{"formula": "AlVSe4", "sg": "I-4", "xc": "PET-OMat-S (machine-learned potential)", "bulk elastic modulus [GPa]": 14}